Simulation summary

Crystal & Case & Functional & Remark & Result \\
\hline
amorphous multicomponent oxide with In, Ga and Zn cations in a mole ratio of 10:1:1 & In atom (bonded to 6 O; to 5 O without the defect; 3.76 Å from the defect) at an O vacancy (charge 0; the missing O was bonded to 4 In; nearest metals In at 1.4 Å, In at 2.1 Å, In at 2.2 Å, In at 2.5 Å and In at 3.8 Å) & HSE06 on r2SCAN geometries & such values missed their lab check, which had only other elements; a learned potential made the glass; it may ionize in a larger cell & quadrupole coupling C_Q of ¹¹⁵In 382 MHz \\
amorphous In$_2$O$_3$ & In atom (bonded to 5 O at 2.05 to 2.23 Å), pristine, quenched model 7 & r2SCAN meta-GGA & such values missed their lab check, which had only other elements; a learned potential made the glass & quadrupole coupling C_Q of ¹¹⁵In 303 MHz; field-gradient asymmetry η 0.79 \\
a-InZnO (In:Zn = 1:2) & In atom (with a share of the trapped electrons; neighbours O at 2.06, 2.18 and 2.23 Å; nearest metal Zn at 2.64 Å; 1.6 Å from the defect) at an O vacancy with one H 4.2 Å away (charge -1; as H on metal; the missing O was bonded to 2 In and 2 Zn; the metals nearest to the vacant site are In at 1.6 Å, Zn at 2.0 Å, Zn at 2.5 Å, In at 3.1 Å and Zn at 3.3 Å) & HSE06 on r2SCAN geometries & such values missed their lab check, which had only other elements; a learned potential made the glass; it may ionize in a larger cell; metals trap two of the electrons, and in HSE06 such forms are almost never as stable as charge +1 & quadrupole coupling C_Q of ¹¹⁵In 363 MHz; field-gradient asymmetry η 0.69 \\
amorphous multicomponent oxide with In, Ga and Zn cations in a mole ratio of 3:1:1 & In atom (bonded to 5 O; 3.69 Å from the defect) at an O vacancy holding one H (charge -1; as H on metal; the missing O was bonded to 2 In and 2 Zn; nearest metals Zn at 1.9 Å, In at 2.2 Å, In at 2.3 Å, Zn at 2.3 Å and Zn at 3.0 Å) & HSE06 on r2SCAN geometries & such values missed their lab check, which had only other elements; a learned potential made the glass; it may ionize in a larger cell; metals trap two of the electrons, and in HSE06 such forms are almost never as stable as charge +1 & quadrupole coupling C_Q of ¹¹⁵In 157 MHz \\
a-InZnO (In:Zn = 2:1) & In atom (with a share of the trapped electrons; neighbours O at 2.11, 2.22, 2.35 and 2.47 Å; nearest metal In at 2.85 Å; 1.99 Å from the defect) at an O vacancy holding one H (charge -1; as H on metal; the missing O was bonded to 3 In; nearest metals In at 1.9 Å, In at 2.0 Å, In at 2.7 Å, Zn at 3.0 Å and Zn at 3.1 Å) & HSE06 on r2SCAN geometries & such values missed their lab check, which had only other elements; a learned potential made the glass; it may ionize in a larger cell; metals trap two of the electrons, and in HSE06 such forms are almost never as stable as charge +1 & quadrupole coupling C_Q of ¹¹⁵In -294 MHz; field-gradient asymmetry η 0.81 \\
amorphous In-Ga-Zn oxide (In:Ga:Zn = 2:1:2) & In atom (with a share of the trapped electrons; neighbours O at 2.02, 2.06 and 2.16 Å; nearest metal Zn at 2.70 Å; 1.62 Å from the defect) at an O vacancy (charge 0; the missing O was bonded to 1 In, 1 Ga and 1 Zn; nearest metals Ga at 1.6 Å, In at 1.6 Å, Zn at 2.0 Å, In at 3.3 Å and Zn at 3.4 Å) & r2SCAN meta-GGA & such values missed their lab check, which had only other elements; a learned potential made the glass; the sign means little, as η is near 1 & quadrupole coupling C_Q of ¹¹⁵In 263 MHz; field-gradient asymmetry η 0.93 \\
a-InGaO (In:Ga = 1:2) & In atom (bonded to 6 O; 3.30 Å from the defect) at an O vacancy holding one H (charge +1; as H on metal; the missing O was bonded to 1 In and 3 Ga; nearest metals Ga at 1.9 Å, Ga at 1.9 Å, Ga at 2.2 Å, In at 2.3 Å and Ga at 3.4 Å) & HSE06 on r2SCAN geometries & such values missed their lab check, which had only other elements; a learned potential made the glass & quadrupole coupling C_Q of ¹¹⁵In -145 MHz \\
amorphous multicomponent oxide with In, Ga and Zn cations in a mole ratio of 5:1:3 & In atom (bonded to 6 O; 2.71 Å from the defect) at interstitial H (charge +1; as a hydroxyl; nearest metals Zn at 2.6 Å, In at 2.6 Å, In at 2.7 Å, In at 2.7 Å and In at 2.8 Å) & r2SCAN meta-GGA & such values missed their lab check, which had only other elements; a learned potential made the glass & quadrupole coupling C_Q of ¹¹⁵In -120 MHz; field-gradient asymmetry η 0.79 \\
amorphous InGaZnO$_4$ & In atom (bonded to 6 O; 3.31 Å from the defect) at an O vacancy (charge +2; the missing O was bonded to 3 In; nearest metals In at 2.1 Å, In at 2.2 Å, In at 2.4 Å, Ga at 3.2 Å and In at 3.3 Å) & r2SCAN meta-GGA & such values missed their lab check, which had only other elements; a learned potential made the glass & quadrupole coupling C_Q of ¹¹⁵In 122 MHz; field-gradient asymmetry η 0.75 \\
amorphous In-Ga-Zn oxide (In:Ga:Zn = 3:2:1) & In atom (bonded to 5 O and 1 H; to 6 O without the defect; 1.95 Å from the defect) at an O vacancy holding two H (charge 0; as two H on metals; the missing O was bonded to 1 In and 2 Ga; nearest metals Ga at 2.1 Å, In at 2.1 Å, Ga at 2.4 Å, Ga at 3.2 Å and In at 3.7 Å) & LAK on r2SCAN geometries & such values missed their lab check, which had only other elements; a learned potential made the glass & quadrupole coupling C_Q of ¹¹⁵In 143 MHz \\
a-InGaO (In:Ga = 2:1) & In atom (bonded to 6 O at 2.13 to 2.36 Å), pristine, quenched model 5 & HSE06 on r2SCAN geometries & such values missed their lab check, which had only other elements; a learned potential made the glass; the sign means little, as η is near 1 & quadrupole coupling C_Q of ¹¹⁵In -143 MHz \\
amorphous In-Zn oxide (In:Zn = 1:1) & In atom (bonded to 6 O; 3.48 Å from the defect) at an O vacancy holding one H (charge +1; as H on metal; the missing O was bonded to 2 In and 2 Zn; nearest metals Zn at 1.9 Å, In at 2.1 Å, Zn at 2.6 Å, In at 3.0 Å and In at 3.6 Å) & HSE06 on r2SCAN geometries & such values missed their lab check, which had only other elements; a learned potential made the glass; the sign means little, as η is near 1 & quadrupole coupling C_Q of ¹¹⁵In -120 MHz \\